Computed values

HSE06 ΔSCF gives an O atom (bonded to 1 Si at 1.64 Å and 2 Hf at 2.17 to 2.27 Å; 2.1 Å from the defect's centre; 0.1 Å into the monoclinic HfO2 from the interface) at an O vacancy (charge +2; 0.7 Å into the monoclinic HfO2 from the interface) in a stack of m-phase HfO2(001) on an amorphous SiO2 layer (remark: atoms' shifts narrowly missed their lab check; one small model of the interface) an O 1s chemical shift relative to the same atom in the absence of the defect of 1.39 eV. r2SCAN-D4/SMD//B3LYP-D4 gives the reaction of water with Si(SiH3)3-Br (a cluster model for silicon previously etched with a halogen) that breaks the Si-Br bond in aqueous solution (etchant at 1 mol/L, no additional explicit waters, direct adduct-free path) (remark: this method missed its lab check; rough, as its top isn't a saddle) a Gibbs energy of activation at 25 °C taken as the largest increase from the reactants or any preceding minimum of 110.9 kJ mol⁻¹ and a base-10 logarithm of the per-bond Eyring rate (s⁻¹) in neat water at 25 °C of -6.6. HISS gives H at an interstitial site paired with an O vacancy in baddeleyite-type HfO2 (O site, CN = 3 (Hf), d_avg = 2.08 Å, M = 0 μB (q = +3), 1 μB (q = +2)) (remark: one charge is never the lowest (negative U); the pair isn't bound at some charges; such values missed their lab check) a PL FWHM (0 K, electron capture, initial charge +3) of 0.52 eV. PBEsol + Landauer transport gives the fcc Cu Σ13 (431)[-111] symmetric tilt GB with Si at the boundary (on Cu sites, solute coverage 1.02 atoms/nm²) (remark: the same calculation in r2SCAN missed its lab check on pure metals' clean boundaries; may not be converged) a RA_doped − RA_clean of 0.027 fΩ m², a specific resistance (resistance × area) of 0.168 fΩ m², a 1 − T̄ (T̄ = mean electron transmission probability) of 16.3 % and an area-normalized Landauer conductance of 0.9689 ×10¹⁵ S/m². ωB97M-V/SMD//B3LYP-D4 predicts that the aqueous cleavage of the Sn-O bond of Sn(OH)3-OZn(OH)(H2O)2 (a cluster model of an oxide of In, Ga, Zn or Sn, such as IGZO or ITO) by acid hydrolysis with H3O⁺ (3 further explicit waters, etchant at 1 mol/L, hydrolysis) (remark: this method missed its lab check; includes the metal's uptake of water; the metal may hold too few waters; forms with a further bridge, which can be much lower, were left out) has a reactant-complex free energy at 25 °C, referenced to the free reactants of -141.0 kJ mol⁻¹, a ΔG(TS) relative to separated reactants (Sn–O bond breaking, H transfer, 25 °C) of -87.7 kJ mol⁻¹ and a relative Gibbs energy of the post-reaction complex (25 °C, separated reactants as zero) of -114.3 kJ mol⁻¹. HSE06 gives a substitutional Pt impurity at the In site in Al7 In1 N8 (space group Cm, No. 8) (alloy with an ordered atomic arrangement) a nearest-neighbor Pt-N distance (charge state -1) of 2.06 angstrom, an off-center distance of the Pt dopant, charge state -1 of 0.31 angstrom, a nearest-neighbor Pt-N distance (charge state -2) of 2.05 angstrom, an off-center distance of the Pt dopant, charge state -2 of 0.49 angstrom, a nearest-neighbor Pt-N distance (charge state -3) of 2.07 angstrom and an off-center distance of the Pt dopant, charge state -3 of 0.57 angstrom. DD-PBE0 on HSE06 geometries gives Hf on Al's site in wurtzite AlN (space group P63mc) (charge -1, spin 1, about Cs symmetry, nucleus: Al with 4 N at 1.84 to 1.91 Å, 5.25 Å from the atom with the most spin) (remark: the ground state is unsure) a ²⁷Al quadrupolar coupling constant of -3.28 MHz and a Voronoi atomic spin population ρ of 0.020 electrons. r2SCAN predicts that diffusion of the Si self-interstitial along the (211) twin boundary in C11b MoSi2 (remark: not checked against measurements) has a migration barrier in the easiest direction minus the bulk's, plus the segregation energy of -2.82 eV. PBEsol on HSE06 geometries predicts that a substitutional Ga impurity at the Al site paired with a substitutional Cl impurity at the O site in alpha-Al2O3 (charge 0, spin 1/2, about C1 symmetry, nucleus: O with 3 Al at 1.81 to 1.93 Å, 2.42 Å from the atom with the most spin) (remark: this charge is never the stable one) has a ¹⁷O A_iso of -32.4 MHz, a uniaxial hyperfine constant b of the oxygen-17 nucleus (A∥ = a + 2b) of -4.78 MHz, a ¹⁷O nuclear quadrupole coupling e²Qq/h of 2.02 MHz and a Voronoi atomic spin population ρ of 0.037 electrons. r2SCAN ΔSCF on r2SCAN+rVV10 geometries gives a Ta atom (in a molecule with no bond to the surface; bonded to 5 N) of intact adsorbed Ta(NMe2)5 on bare NiAl(110) (coverage 1.08 per nm²) (remark: its lab check passed, but had no case like this; its calibration, in a metal, may not carry over; a charge-transfer final state, so the main line may lie higher; less sure for a transition metal in a compound) an E_B(Ta 4f7/2) (E_F = 0, calibrated to one experimental line) of 24.27 eV. r2SCAN gives interstitial P (P_i) diffusion in Rh1 Si1 (space group Pnma, No. 62) (at the highest saddle point of the 3D migration path, P with 4 Si and 6 Rh neighbors and host Si off-site, while at the energy minimum P displaces one Si and sits on its site) a minimum P-Si distance of 2.23 angstrom, a minimum P-Rh distance of 2.36 angstrom and an off-center displacement of P from the vacancy at the nearest ideal Si site of 1.62 angstrom. r2SCAN on HSE06 geometries gives a substitutional Sc impurity at the La site in A-La2O3 (charge -1, spin 1/2, about Cs symmetry, nucleus: La with 7 O at 2.39 to 2.84 Å, 3.75 Å from the atom with the most spin, mean of 2 alike) (remark: hardly checked against measurements for such a metal; the cell is far too small for this state; the orbital term is left out, and may be large; the isotropic part lacks core polarization) an isotropic HFCC for lanthanum-139 of 4.71 MHz and an anisotropic ¹³⁹La hyperfine coupling constant b (A∥ = a + 2b) of 5.93 MHz. r2SCAN+rVV10 gives SiH2Cl2 on unpassivated RuO2(110) (associative (non-dissociative) adsorption at 0.85 nm⁻²) (remark: the slab's magnetism is unchecked; the slab's magnetism is probably much exaggerated; at best metastable, as a reacted form is lower in r2SCAN+rVV10) a distortion energy of the surface on adsorption of 0.07 eV, an adsorbate deformation energy of 0.05 eV, an interaction energy of adsorbate and substrate frozen in their adsorbed geometries of -1.46 eV, a non-local van der Waals contribution to the adsorption energy of -0.46 eV, a change in zero-point energy upon adsorption of 0.03 eV and a largest harmonic wavenumber of the adsorbed species of 2358 cm⁻¹. r2SCAN+rVV10 gives a cluster of 4 Bi atoms on the bare InP(110) surface (no reaction with the surface) (remark: this method missed its lab check) a ΔE(upright or heaped − flat-lying) of 0.51 eV. r2SCAN predicts that N_O near the SiO2/Si3N4 interface (at a depth of 0.3 Å in amorphous Si3N4 from interface 2, 2-fold coordinated by Si) (remark: one site in one model; the same calculation in HSE06 missed its lab check) has an effective correlation energy U_eff at charge state 0 of 1.26 eV. RPBE//rev-vdW-DF2 gives the reaction Al(hfac)I* → AlI* + hfac* on Al/Cu-terminated θ-CuAl2(101) (hfac: hexafluoroacetylacetonate) (remark: this method puts whole depositions too far uphill; the surface itself rearranges) a Δ_rE for separately adsorbed species of 0.95 eV. RPBE on r2SCAN geometries predicts that vanadium diffusion via vacancies in B2 Nb1 (space group P6/mmm, No. 191) (occupying the Nb lattice site, associated with a missing Nb atom) (remark: the same calculation in r2SCAN missed its lab check) has an activation energy for diffusion with a frozen-in vacancy concentration of 5.43 eV. optB88-vdW//rev-vdW-DF2 predicts that the surface reaction SiH3Cl* → SiH2Cl* + H* on silicon-terminated tetragonal WSi2(112) precovered with 4.0 N(CH3)2/nm² (periodic surface cell of 1.24 square nanometres) (remark: the same calculation in rev-vdW-DF2 missed its lab check on clean surfaces' barriers; the clean surface's value is doubtful; it binds differently on the clean surface) has a transition-state destabilization relative to the clean surface, both energies referenced to the gas (positive = less stable) of 0.39 eV. r2SCAN gives the bcc Ta Σ9 asymmetric tilt GB (552)/(-1-12)[1-10] (remark: not checked against measurements; may depend on the cell's size) a W_sep of 4.42 J m⁻². LAK on r2SCAN geometries predicts that an O atom (bonded to 2 In and 1 Ga; 1.63 Å from the defect) at interstitial H (charge +1; as a hydroxyl; nearest metals In at 2.5 Å, In at 2.6 Å, Ga at 2.6 Å, Zn at 2.7 Å and In at 2.7 Å) in amorphous 2:1:3 indium-gallium-zinc oxide (remark: such values missed their lab check; a learned potential made the glass) has an oxygen-17 quadrupolar coupling C_Q of -4.17 MHz. r2SCAN+rVV10 predicts that a neutral Pb atom on Ge's site in H-covered Ge(001)-2×1 (1.28 nm² cell) (remark: this method missed its lab check) has a ΔE_seg (L9 → L6), <0 favourable of -0.01 eV. r2SCAN gives an In atom (bonded to 6 O; to 5 O without the defect; 2.59 Å from the defect) at interstitial H (charge +1; as a hydroxyl; nearest metals In at 2.6 Å, In at 2.6 Å, In at 2.6 Å, In at 2.8 Å and In at 3.2 Å) in In-Ga-O in the amorphous phase (In:Ga at. ratio 3:1) (remark: not checked against measurements; a learned potential made the glass; includes a lasting rearrangement of the glass; without the cell's charged background, about 0.2 eV higher per unit of positive charge; with the core hole its sign may differ) an initial-state contribution to the In 1s binding energy shift from the average over In atoms in the defect-free film of -0.06 eV and a defect-induced initial-state shift in the In 1s binding energy of the same atom of 0.20 eV. RPBE//r2SCAN+rVV10 gives the removal of one surface atom as Si(g) on Si0.5Ge0.5(100) p(2×2) buckled-dimer surface with 3.3 O atoms nm⁻² adsorbed on the initially clean surface (in-plane supercell area: 1.23 nm2) (remark: not checked against measurements; a rebuilt layer, which a real surface needn't reach; an upper bound; one random arrangement of the alloy) a ΔE_rem (minimum over sites found, any ligands supplied by the surface) of 5.85 eV. rev-vdW-DF2//r2SCAN+rVV10 predicts that the reaction In(NMe3)2* + 3 F* → In vacancy + InF3(NMe3)2(g) at a top In atom (originally bonded to 6 F) on InF3(01-12) (in-plane supercell area: 1.17 nm2) (remark: not checked against measurements; a state may be metastable) has an energy required for desorption of the etch product of 2.27 eV.